Calculated properties

[harmonic transition-state theory on RPBE//rev-vdW-DF2] Ru(acac)2(CO)₂* → Ru(CH₃C(O)CHC(CH₂)O)(acac)(CO)₂* + H* step on Ru(0001) with 5.0 CH₃ per 100 Å² preadsorbed, 1.59 nm² cell, acac: acetylacetonate (remark: may be too fast, as any rise to the separated fragments isn't counted; the reactant is unbound in this method, so this means little): log10 k_fwd (s⁻¹) at 200 °C = 10.7, log10 k_fwd (s⁻¹) at 300 °C = 11.1, log10 k_fwd (s⁻¹) at 400 °C = 11.3
[harmonic transition-state theory on RPBE//rev-vdW-DF2] dissociation of SiF₃I* into SiF₂I* and F* on the Si-terminated HfSi(210) surface (lattice parameters b < c < a) (remark: only an estimate, as no saddle converged): log10 k_fwd (s⁻¹) at 200 °C = 4.2, log10 k_fwd (s⁻¹) at 300 °C = 5.5, log10 k_fwd (s⁻¹) at 400 °C = 6.4, base-10 logarithm of the per-site reverse rate constant in s⁻¹ at 300 °C and unit coverages = -4.7, log10 of the reactive sticking coefficient at 300 °C = -10.5
[harmonic transition-state theory on RPBE//rev-vdW-DF2] reaction Al(CH3CH(CH2)CH3)3* → Al(CH3CH(CH2)CH3)2* + CH3CH(CH2)CH3* on Al/Ni-terminated NiAl(110) precovered with 1.8 dmap per nm², 1.64 nm² cell, dmap: 1-dimethylamino-2-propoxide (remark: the layer rearranges into a higher form than its reference, and a lower one may exist; the search may have missed a lower arrangement of the layer; may be too fast, as any rise to the separated fragments isn't counted; the reactant is unbound in this method, so this means little): log10 k_fwd (s⁻¹) at 200 °C = -13.7, log10 k_fwd (s⁻¹) at 300 °C = -9.5, log10 k_fwd (s⁻¹) at 400 °C = -6.6
[harmonic transition-state theory on RPBE//rev-vdW-DF2] the reaction cyclo[C(CH)CHCHCHCH]* + O* → cyclo[C(C)CHCHCHCH]* + OH* on Rh(100): log10(kf/s⁻¹) at 200 °C, per site at unit coverages = 2.1, log10(kf/s⁻¹) at 300 °C, per site at unit coverages = 4.0, log10(kf/s⁻¹) at 400 °C, per site at unit coverages = 5.3, base-10 logarithm of the per-site reverse rate constant in s⁻¹ at 300 °C and unit coverages = 2.6
[harmonic transition-state theory on RPBE//rev-vdW-DF2] the reaction TiCpCl3* → TiCpCl2* + Cl* on Si-terminated C54-TiSi2(111) precovered with 8.8 Si per nm², 1.36 nm² cell (remark: may be too fast, as any rise to the separated fragments isn't counted; the reactant is unbound in this method, so this means little): log10 k_fwd (s⁻¹) at 200 °C = 3.9, log10 k_fwd (s⁻¹) at 300 °C = 5.4, log10 k_fwd (s⁻¹) at 400 °C = 6.4
[harmonic transition-state theory on RPBE//rev-vdW-DF2] reaction SiH₂I₂* → SiHI₂* + H* on Si-terminated Mo₃Si(110) precovered with 3.7 N(CH₃)₂ per nm², 1.35 nm² surface supercell (remark: the layer rearranges into a higher form than its reference, and a lower one may exist; the search may have missed a lower arrangement of the layer; the reactant is unbound in this method, so this means little): log10 k_fwd (s⁻¹) at 200 °C = 9.4, log10 k_fwd (s⁻¹) at 300 °C = 10.1, log10 k_fwd (s⁻¹) at 400 °C = 10.5
[harmonic transition-state theory on r2SCAN+rVV10//rev-vdW-DF2] bond-breaking step MoO₂I* → MoOI* + O* on oxygen-precovered molybdenum (110), 6.2 O nm⁻², 1.12 nm² surface supercell (remark: the same calculation in rev-vdW-DF2 missed its lab check on clean surfaces' barriers; the layer rearranges into a higher form than its reference, and a lower one may exist): log10 k_fwd (s⁻¹) at 200 °C = 7.5, log10 k_fwd (s⁻¹) at 300 °C = 8.5, log10 k_fwd (s⁻¹) at 400 °C = 9.1
[harmonic transition-state theory on RPBE//rev-vdW-DF2] reaction OH* → H* + O* on Ru/Si-terminated CsCl-type RuSi(110) precovered with 10.3 O per nm², 0.97 nm² surface supercell (remark: the surface itself rearranges; the layer rearranges into a lower form than its reference; the layer has a lower arrangement that the search missed; counts from the reactant's rearranged layer; may include a further rebuilding of the surface; the barrier may be too low, as DFT didn't follow the whole path): log10 k_fwd (s⁻¹) at 200 °C = -1.0, log10 k_fwd (s⁻¹) at 300 °C = 1.4, log10 k_fwd (s⁻¹) at 400 °C = 3.1
[harmonic transition-state theory on rev-vdW-DF2] reaction CO* → C* + O* on Si-terminated tetragonal WSi2(112) precovered with 14.5 Si per nm², 1.24 nm² surface supercell (remark: this method missed its lab check on clean surfaces' barriers; the surface itself rearranges; the search may have missed a lower arrangement of the layer): log10 k_fwd (s⁻¹) at 200 °C = 9.7, log10 k_fwd (s⁻¹) at 300 °C = 10.3, log10 k_fwd (s⁻¹) at 400 °C = 10.7, log10 of the reactive sticking coefficient at 300 °C = 0.0
[harmonic transition-state theory on rev-vdW-DF2] elementary step Hf(NH₂)Br₄* → Hf(NH)Br₄* + H* at the Hf/N-terminated (100) surface of HfN (remark: this method missed its lab check on barriers): log10 k_fwd (s⁻¹) at 200 °C = 0.0, log10 k_fwd (s⁻¹) at 300 °C = 2.2, log10 k_fwd (s⁻¹) at 400 °C = 3.8, base-10 logarithm of the per-site reverse rate constant in s⁻¹ at 300 °C and unit coverages = -1.2
[harmonic transition-state theory on rev-vdW-DF2] the reaction MoO2I* → MoO2* + I* on Mo/Si-terminated tetragonal MoSi2(110) (remark: this method missed its lab check on barriers; the saddle has no imaginary mode on a rigid slab): log10 k_fwd (s⁻¹) at 200 °C = 7.4, log10 k_fwd (s⁻¹) at 300 °C = 8.3, log10 k_fwd (s⁻¹) at 400 °C = 8.9, base-10 logarithm of the per-site reverse rate constant in s⁻¹ at 300 °C and unit coverages = 9.7
[harmonic transition-state theory on optB88-vdW//rev-vdW-DF2] reaction HCOOH* → HCO* + OH* on Ir(211) precovered with 1.6 (EtCp) per nm², 1.82 nm² surface supercell (remark: the same calculation in rev-vdW-DF2 missed its lab check on clean surfaces' barriers): log10 k_fwd (s⁻¹) at 200 °C = 6.9, log10 k_fwd (s⁻¹) at 300 °C = 7.9, log10 k_fwd (s⁻¹) at 400 °C = 8.6, base-10 logarithm of the per-site reverse rate constant in s⁻¹ at 300 °C and unit coverages = 0.4
[harmonic transition-state theory on r2SCAN+rVV10//rev-vdW-DF2] reaction NH* + O* → OH* + N* on Al-terminated Ni₂Al₃(101̄1) (remark: the same calculation in rev-vdW-DF2 missed its lab check on barriers; a much lower path may exist): log10(kf/s⁻¹) at 200 °C, per site at unit coverages = -6.6, log10(kf/s⁻¹) at 300 °C, per site at unit coverages = -3.2, log10(kf/s⁻¹) at 400 °C, per site at unit coverages = -0.8, base-10 logarithm of the per-site reverse rate constant in s⁻¹ at 300 °C and unit coverages = -1.3
[harmonic transition-state theory on optB88-vdW//rev-vdW-DF2] reaction Ru(tmm)(CO)3* → Ru(tmm)(CO)2* + CO* on Al-terminated RuAl(100) precovered with 16.1 H per nm², 1.61 nm² cell, tmm: trimethylenemethane (remark: the same calculation in rev-vdW-DF2 missed its lab check on clean surfaces' barriers; may be too fast, as any rise to the separated fragments isn't counted): log10 k_fwd (s⁻¹) at 200 °C = 11.5, log10 k_fwd (s⁻¹) at 300 °C = 11.6, log10 k_fwd (s⁻¹) at 400 °C = 11.7, log10 γ (reaction probability per gas-phase collision with the surface, no blocking by the layer, 300 °C) = 0.0
[harmonic transition-state theory on r2SCAN+rVV10//rev-vdW-DF2] cyclo[C(CH₃)(SiH₂)CHCHCHCH]* → cyclo[C(CH₃)(SiH)CHCHCHCH]* + H* on the Si-terminated ZrSi₂(021) surface (axes c < a < b) (remark: the same calculation in rev-vdW-DF2 missed its lab check on barriers; the barrier may be too low, as DFT didn't follow the whole path): log10 k_fwd (s⁻¹) at 200 °C = 7.3, log10 k_fwd (s⁻¹) at 300 °C = 8.6, log10 k_fwd (s⁻¹) at 400 °C = 9.5, base-10 logarithm of the per-site reverse rate constant in s⁻¹ at 300 °C and unit coverages = 5.9
[harmonic transition-state theory on RPBE//rev-vdW-DF2] the reaction Ti(N(CH3)2)2(HCl)N* → Ti(N(CH3)2)2N* + HCl* on N/Ti-terminated TiN(100) (remark: only an estimate, as no saddle converged; a reactant or product has no intact minimum): log10 k_fwd (s⁻¹) at 200 °C = 5.7, log10 k_fwd (s⁻¹) at 300 °C = 6.7, log10 k_fwd (s⁻¹) at 400 °C = 7.4